Calculated properties

Q: What does ωB97M-V//r2SCAN+rVV10 give for acetone adsorbed on a-Al$_2$O$_3$ slab with 7.2 surface OH per nm² (1.11 nm² cell) (remark: not checked against measurements; includes a surface proton's move; one patch of a glass that a learned potential made; the slab has a lower form)?
A: The molecular adsorption energy (negative if bound) is -1.15 eV.

Task: estimate the ωB97X-D3(BJ) result for gaseous CoH(OB(OSiH3)2)Cp(CO).
Answer: magnitude of the dipole moment 5.55 D

Q: What does rev-vdW-DF2 give for SiH$_3$SiH* on Si-terminated IrSi(011) (setting with b < a < c) (remark: this method missed its lab check; some starts fell apart, so it may be short-lived)?
A: The formation energy referenced to gas-phase SiH$_4$ and H$_2$ is -1.48 eV.

Task: estimate the one-shot HSE06 on r2SCAN+rVV10 orbitals and geometries result for a free-standing (110) film of 3 cation layers cut from polar orthorhombic (Pca21) HfO2 (polar axis c, bare) (remark: not checked against measurements).
Answer: polymorph energy of the bulk from which the slab was cut, measured from the monoclinic (P21/c) bulk 71.9 meV per cation

Q: What does PBE0-D3(BJ)//ωB97X-D3(BJ) give for SiH$_2$ClI → SiHClI + H (gas phase) (remark: not checked against measurements)?
A: The bond strength (BDE, 0 K) is 3.57 eV.

Task: estimate the scalar-relativistic ωB97M-V result for a pair of neutral Sr and Nb atoms in vacuum (lowest electronic state found, classical scattering by the repulsive part of the potential, by centre-of-mass energy) (remark: not checked against measurements).
Answer: transport cross-section σ$_{tr}$ at E = 100 eV 4.92 Å², transport cross-section σ$_{tr}$ at E = 300 eV 3.10 Å², transport cross-section σ$_{tr}$ at E = 1000 eV 1.66 Å² and transport cross-section σ$_{tr}$ at E = 3000 eV 0.857 Å²

Q: What does r2SCAN meta-GGA give for interstitial Ru in tetragonal NTi$_2$ (space group P4$_2$/mnm, no. 136)?
A: The magnetic moment on the Ru atom is 0.0 μ_B, the relaxation volume is 15.1 Å³ and the shortest Ru-Ti interatomic distance is 2.04 Å.

Task: estimate the RPBE + Boltzmann transport result for hexagonal close-packed Zn.
Answer: electron-phonon resistivity at 673 K along [100] 17.1 uOhm cm, phonon-limited electrical resistivity along c at 673 K 23.9 uOhm cm and direction-averaged phonon-limited resistivity at 673 K 18.9 uOhm cm

Q: What does r2SCAN + transition-state theory with r2SCAN vibrations give for interstitial Al in Al3Zr (space group I4/mmm) (D023 structure) (remark: this method missed its lab check on diffusion in compounds; a lower path may exist)?
A: The log10(D$_{defect}$,c / cm² s⁻¹) at 300 °C is -13.1.

Q: What does r2SCAN+rVV10//rev-vdW-DF2 give for NH$_3$ adsorbed on Ru(10-15) with a precoverage of 5.9 C$_2$H$_5$ nm⁻² (1.35 nm² cell) (remark: the same calculation in rev-vdW-DF2 missed its lab check on clean surfaces; the layer has a lower arrangement that the search missed; the search may have missed a lower arrangement of the layer)?
A: The adsorption energy (negative values indicate binding) is -0.92 eV and the shift in adsorption energy vs. the clean surface (positive if weaker) is 0.57 eV.

Task: estimate the r2SCAN-D4//ωB97X-D3(BJ) result for the gas-phase dissociative ionization e⁻ + Zn(NEt2)2 → Zn(NEt2) + NEt2⁺ (rearranged) + 2 e⁻ (remark: not checked against measurements).
Answer: thermochemical threshold at 0 K 8.19 eV

Q: What does HSE06 hybrid DFT give for substitutional P on the N site in β-N$_4$Si$_3$ (on the N site with 3 Si neighbours at a mean 1.74 Å, net spin 1 μB at charge -1 and 0 μB at charge -2, in a metastable form at charge -1) (remark: one charge is never the lowest (negative U))?
A: The (-/2-) charge transition level above the VBM is 3.67 eV and the (-/2-) charge transition level below the CBM is 2.10 eV.

Q: What does ωB97X-D3(BJ) give for gaseous ZrF(NMe2)2⁻ (singlet, anion of: bis(dimethylamido)fluorozirconium)?
A: The Hirshfeld charge q(Zr) is 0.07 e, the Hirshfeld charge q(F) is -0.35 e and the Hirshfeld charge q(NMe2) of each dimethylamido ligand is -0.36 e.

Q: What does LAK on r2SCAN geometries give for an O atom (bonded to 2 In and 1 Zn; 2.87 Å from the defect) at an O vacancy holding two H (charge +2; as one H on metal and a hydroxyl; the missing O was bonded to 2 Ga and 1 Zn; nearest metals Ga at 1.8 Å, Zn at 2.0 Å, Ga at 2.7 Å, Zn at 3.1 Å and Zn at 3.6 Å) in amorphous InGaZnO4 of low density (5.24 g/cm³) (remark: such values missed their lab check; a learned potential made the glass)?
A: The C_Q (e²qQ/h) of ¹⁷O is -3.63 MHz.

Q: What does B2GP-PLYP-D3(BJ)//ωB97X-D3(BJ) give for the gas-phase dissociative electron attachment e⁻ + MoO2Cl(NEt2) → MoOCl(NEt2)⁻ + O (remark: not checked against measurements)?
A: The thermochemical threshold at 0 K is 5.63 eV.

Q: What does HSE06 hybrid DFT give for the complex formed by interstitial H and substitutional Fe on the Ga site in GaN (charge +1, spin 5/2, about C3v symmetry, nucleus: Fe with 4 N at 1.91 to 2.21 Å, 1 H at 2.04 Å and 3 Ga at 2.65 Å, part of the defect and with the most spin)?
A: The Voronoi atomic spin population ρ is 3.993 electrons, the integrated s spin density inside the atomic PAW sphere is 0.031 electrons, the N$_p$↑ − N$_p$↓ in the atom's PAW sphere is 0.081 electrons and the d-orbital spin population in the atom's PAW sphere is 3.826 electrons.